First-principles data

According to HSE, Ga5In2P6Sb [R3m, No. 160] has a computed E_gap of 0.71 eV.

At the HSE level, Ni5LiP [P4/mmm] (+4.5% uniaxial strain along [110], other dimensions held) (remark: doubtful: the cell isn't fully relaxed) shows a density of states within about 0.2 eV of the Fermi energy of 0.307 states/eV per atom, a DOS spin polarization near E_F of -14.28 %, a largest on-site spin moment of 0.965 μ_B, a total energy per atom referenced to zero strain of -2.147 meV/atom and a σ_uniaxial (tensile > 0) of 9.651 GPa.

According to r²SCAN50, NbTi2KO6 [C2/m, No. 12] has a computed minimum direct band gap of 4.365 eV.

According to r²SCAN, CaSbO3 [R-3, No. 148] has a V/N of 13.6 A^3/atom.

At the r²SCAN level, SnSc4AsTe2 [P2/m, No. 10] (constrained to the Sc4GeAsTe2 lattice) shows a density of states within about 0.2 eV of the Fermi energy of 0.331 states/eV per atom, a modulus of rigidity (Hill average) of 48.92 GPa, an isotropic Young's modulus in the Voigt–Reuss–Hill (VRH) scheme of 123.3 GPa, a Poisson's ratio (Hill) of 0.261, a longitudinal sound velocity v_l (polycrystalline) of 5.174 km s⁻¹ and a transverse wave speed c_T in a polycrystalline solid of 2.945 km s⁻¹.

At the GGA-PBEsol level, pseudobrookite-type TiAl2O5 (uniaxial [001] strain of +2%) shows an electron band mass of 2.32 m0.

According to PBE+U, Eu3Si6N4O9 [P3, No. 143] has a V/N of 13.5 A^3/atom.

According to GGA-PBEsol, AlBa2O4 [I4/mmm, No. 139] has a V/N of 14.3 A^3/atom.

At the HISS level, Fe3B [I-42m, No. 121] (biaxially strained by -1.5% in the (001) plane) shows a density of states within about 0.4 eV of the Fermi energy of 0.259 states/eV per atom, a DOS spin polarization near E_F of -34.31 % and a largest on-site spin moment of 2.956 μ_B.

According to BEEF-vdW, Bi2NiV6 [P-62m, No. 189] (constrained to the Ti6NiBi2 lattice) has a density of states within about 0.2 eV of the Fermi energy of 1.443 states/eV per atom and a largest on-site spin moment of 0.000 μ_B.

At the revTPSS level, SbSe2 [Pa-3] (remark: doubtful: it includes the strain energy of another functional's geometry) shows a structural energy difference relative to the C2/m form of 227.2 meV/atom.

At the optB86b-vdW level, Ga2Cu3Pt3 [Pmmm, No. 47] (remark: doubtful: it includes the strain energy of another functional's geometry) shows a ΔE_f of -0.39 eV/atom.

At the GGA-PBEsol level, Au3V2 [I4/mmm, No. 139] shows a density of states within about 0.2 eV of the Fermi energy of 1.013 states/eV per atom.

At the GGA-PBEsol level, Al4N2AsSb [Pmm2, No. 25] (biaxially strained by +2% in the (100) plane) shows a density of states within about 0.2 eV of the Fermi energy of 0.233 states/eV per atom.

At the r²SCAN level, Cs4MgCdSn2 [C2/m] shows a calculated density of 3.978 g/cc, an avg. NN distance r_NN of 3.427 Å, a lattice parameter a of 9.026 Å, a unit-cell parameter b of 12.14 Å, a lattice parameter c of 6.904 Å and a lattice angle β of the conventional cell of 90.05 °.

At the LDA level, Sn2ZrS4Se2 [C2/m, No. 12] shows a computed E_gap of 0.18 eV.

At the DD-RSH-CAM level, half-Heusler PbPtZr shows a computed minimum direct band gap of 1.654 eV.

According to GGA-PBEsol, AuSbSn [R-3m, No. 166] has a R(589 nm) of 74.06 %, an index of refraction n for 589 nm light of 2.015, a k (589 nm) of 4.688, an index of refraction n for 193 nm light of 0.738 and a k (193 nm) of 2.021.

According to GGA-PBEsol, Cu2CrGaO4 [P-3m1] (spins parallel) has a magnetic moment of 0.38 μ_B/atom.

At the HSE level, TiRb2ClBr5 [I4mm, No. 107] (remark: doubtful) shows an electron band mass of 2.10 m0.

According to r²SCAN, Sn2Ni3Co [P-3m1, No. 164] (biaxially strained by -2.4% in the (0001) plane) has a density of states within about 0.2 eV of the Fermi energy of 0.628 states/eV per atom, a total energy per atom referenced to zero strain of 20.79 meV/atom and an average in-plane stress (σ_xx + σ_yy)/2 (tensile > 0) of -10.60 GPa.

At the GGA-PBEsol level, CoNi4Al5 [P3m1] (at 8 GPa) shows a lattice parameter a of 2.659 Å, a lattice parameter c of 19.38 Å, a calculated density of 5.999 g/cc, an avg. NN distance r_NN of 2.389 Å, a min. Ni–1NN distance of 2.372 Å and a maximum first-shell bond length around nickel of 2.659 Å.

According to N12, Bi2Sc6SbTe3 [C2/m, No. 12] (remark: doubtful: it includes the strain energy of another functional's geometry) has a ΔE_f of -0.84 eV/atom.

At the LDA level, Cd2Pd2Ba3 [Immm, No. 71] (remark: doubtful: it includes the strain energy of another functional's geometry) shows a ΔE_f of -0.41 eV/atom.

According to GGA-PBEsol, SnCdRb2Te4 [I-42m, No. 121] has a ΔE_f of -0.62 eV/atom.

According to GGA-PBEsol, AlLuB2O6 [R-3, No. 148] ((0001) biaxial strain, ε_∥ = +2.4%, ε_⊥ = 0) has a median of the optical transition energies of 10.76 eV, a total energy per atom referenced to zero strain of 15.94 meV/atom and an average in-plane stress (σ_xx + σ_yy)/2 (tensile > 0) of 11.22 GPa.

According to LDA, RuBaO4 [I41/amd, No. 141] has a largest on-site spin moment of 0.986 μ_B.

According to HLE16, Al2LuYO6 [P-3m1, No. 164] has a reciprocal of the direction-averaged inverse hole effective mass of 1.519 m0.

At the PET-MAD-S 1.6 (machine-learned potential) level, Ag2Cs4PAs [Amm2, No. 38] shows a min. optical phonon freq. at Γ (imag. as negative) of 42.93 cm⁻¹.

According to GGA-PBEsol, CdMg3N2O [P4/mmm, No. 123] (remark: without LO-TO splitting) has a highest Γ-point phonon frequency of 626 cm⁻¹.

At the GGA-PBEsol level, Li2UF8 [I4/mmm] shows a reciprocal of the direction-averaged inverse hole effective mass of 2.925 m0.

At the r²SCAN+rVV10 level, MoO3 [Cmcm, No. 63] (biaxially strained by -1.6% in the (100) plane) shows a maximum first-shell bond length around oxygen of 1.917 Å and a strain perpendicular to the (100) plane of 0.256 %.